clean amorphous InGaZnO4 surface, etch step CF4(g) → CF3 (on 1 O) + F (on 1 Ga and 1 Zn) (CF4 breaking its C-F bond), 1.16 nm² cell | r2SCAN+rVV10 (remark: one patch of a glass that a learned potential made) | highest occupied level of the slab (before the step, relative to vacuum) -7.24 eV | lowest unoccupied level of the slab (before the step, relative to vacuum) -5.32 eV | change in the cell's outward dipole (at the transition state, from the surface before the step) 0.46 e Å
low quartz (silicon dioxide), silicon monovacancy neighboring a hafnium-for-silicon substitution, charge 0, atom: O with 2 O at 1.44 to 1.48 Å and 1 Hf at 2.44 Å, part of the defect | r2SCAN ΔSCF (remark: such values missed their lab check; less sure, as charge may have moved towards the hole) | core-level O 1s binding-energy shift (relative to the perfect crystal) 3.84 eV | final-state (screening) part of the O 1s shift (relative to the perfect crystal) -1.29 eV